Within r2SCAN+SOC, the (101) surface of LaSc2In3 (space group P4/mmm) (10.3 Å film) is found to have a computed band gap of 0.00 eV. the L-Mg$_2$NF (110) surface (slab thickness = 7.4 Å) was studied in HSEsol, where its computed direct band gap equals 1.694 eV. trigonal CaInVF$_6$ (space group P312) was studied in DFT (PBEsol), where its largest local magnetic moment (spin contribution) equals 1.606 Bohr magnetons. Within SevenNet-l3i5 (machine-learned potential), tetragonal InSn$_2$Sb (space group I$\bar{4}$2d) (remark: without LO-TO splitting) is found to have a maximum zone-center phonon frequency (no LO-TO splitting) of 159 cm^-1. hexagonal Y$_6$NiGe$_2$ (space group P$\bar{6}$2m) was studied in MACE-MPA-0 (machine-learned potential), where its Hill shear modulus equals 22.33 GPa, its Hill-averaged Young's modulus equals 59.51 GPa, its elastic tensor component C$_{11}$ equals 93.09 GPa, its elastic tensor component C$_{12}$ equals 45.07 GPa, its elastic tensor component C$_{13}$ equals 48.66 GPa and its elastic tensor component C$_{33}$ equals 67.82 GPa. A Cd substitutional on Bi (Cd$_{\mathrm{Bi}}$) in cubic MgCu$_4$Bi (space group F$\bar{4}$3m) (sublattice concentration 1/4) was studied in DFT (PBEsol), where its DOS within ~0.4 eV of E$_F$ equals 0.239 states/eV per atom. monoclinic La$_5$YP$_2$As$_4$ (space group C2/m) was studied in PET-OMat-S (machine-learned potential), where its bulk modulus K equals 67 GPa. An I substitutional on Te (I$_{\mathrm{Te}}$) (site 1 of 2) in monoclinic Cu$_2$Al$_2$SeTe$_3$ (space group C2) (8.33% I-doped) was studied in r2SCAN meta-GGA, where its unit-cell parameter a equals 13.12 Å, its lattice parameter b equals 5.942 Å, its c-axis lattice parameter equals 5.983 Å, its ⟨d$_{NN}$⟩ (dopant site, 4-fold coordination) equals 2.811 Å and its atomic volume change ΔΩ/Ω$_0$ equals 1.304 %. Within r2SCAN meta-GGA, a neutral missing C atom (V$_{\mathrm{C}}$) in hexagonal Zr$_4$InC$_2$Se (space group P$\bar{6}$m2) (32-atom simulation cell, with respect to the elemental phases) is found to have an E$_{form}$ of 3.57 eV. the tetragonal NbWMo (100) surface (space group I4mm) (slab thickness = 11.1 Å) was studied in DFT (PBEsol), where its workfunction equals 4.18 eV. Within HSE06 hybrid DFT, an Y substitutional on La (Y$_{\mathrm{La}}$) in trigonal SrLaIr (space group P3m1) (sublattice concentration 1/9) is found to have a DOS within ~0.4 eV of E$_F$ of 0.418 states/eV per atom. Within r2SCAN meta-GGA, the monoclinic Rb$_5$Cl$_4$I (010) surface (space group C2/m) (slab thickness = 9.4 Å) is found to have an ionization potential of 5.44 eV. Within HSE06 hybrid DFT, an As substitutional on S (As$_{\mathrm{S}}$) (next to 2 Ac, 1 La and 3 Rb) in monoclinic Rb$_2$AcLaS$_4$ (space group P2/m) (sublattice concentration 1/16) is found to have a computed widest band gap in the vicinity of the Fermi level of 1.520 eV, a computed gap between the highest occupied and lowest unoccupied levels of 1.116 eV, a net spin magnetization integrated over the cell of 1 Bohr magnetons and a largest local magnetic moment (spin contribution) of 0.610 Bohr magnetons. Within WC, a Sc substitutional on Zr (Sc$_{\mathrm{Zr}}$) in monoclinic AgFeZr$_2$F$_{11}$ (space group C2/m) (sublattice concentration 1/4) is found to have a net spin magnetization integrated over the cell of 9 Bohr magnetons and a largest local magnetic moment (spin contribution) of 3.960 Bohr magnetons. Within r2SCAN meta-GGA, the trigonal Hf$_3$TiBi$_2$P$_2$ (11$\bar{2}$0) surface (space group P3m1) (slab thickness = 3.8 Å) is found to have a workfunction of 4.45 eV. A neutral missing W atom (V$_{\mathrm{W}}$) in cubic TaW$_2$Mo (space group Fm$\bar{3}$m) (32 atoms per supercell) was studied in HSE06 hybrid DFT, where its DOS within ~0.4 eV of E$_F$ equals 0.457 states/eV per atom. Within r2SCAN+rVV10, cubic TiIr$_6$Rh (space group Fm$\bar{3}$m) is found to have a DOS within ~0.4 eV of E$_F$ of 0.789 states/eV per atom. Within HSE06 hybrid DFT, the (010) surface of LiLa2NbO6 (space group P21/c) (5.8 Å film) is found to have an electron affinity (EA) of 1.41 eV. monoclinic Mg$_2$BN$_2$Br (space group C2/c) was studied in PET-MAD-S 1.6 (machine-learned potential), where its ΔE$_f$ equals -1.32 eV per atom. Within r2SCAN meta-GGA, a P substitutional on Sb (P$_{\mathrm{Sb}}$) (site 3 of 4) in monoclinic In$_3$Al$_2$AsSb$_4$ (space group C2) (sublattice concentration 1/12) is found to have a unit-cell parameter a of 6.255 Å, a lattice parameter b of 31.29 Å, a c-axis lattice parameter of 4.414 Å, a ⟨d$_{NN}$⟩ (dopant site, 4-fold coordination) of 2.457 Å and an atomic volume change ΔΩ/Ω$_0$ of -2.352 %. orthorhombic Ta$_2$WGe$_6$ (space group C222) was studied in HSE06 hybrid DFT, where its DOS within ~0.2 eV of E$_F$ equals 0.207 states/eV per atom. Within rMGGAC, a Pt substitutional on Cr (Pt$_{\mathrm{Cr}}$) in cubic CrIr$_3$ (space group Pm$\bar{3}$m) (25% Pt-doped) is found to have a DOS within ~0.4 eV of E$_F$ of 0.780 states/eV per atom, a near-E$_F$ spin polarization of 19.57 %, a net spin magnetization integrated over the cell of 3.829 Bohr magnetons and a largest local magnetic moment (spin contribution) of 2.669 Bohr magnetons. Lu substituting for Cd in CdO (space group Fm-3m) (12.5% Lu) was studied in DFT (PBEsol), where its DOS within ~0.4 eV of E$_F$ equals 0.075 states/eV per atom. Zr4GaN3 (space group P63/mmc) was studied in r2SCAN meta-GGA, where its DOS within ~0.4 eV of E$_F$ equals 0.260 states/eV per atom.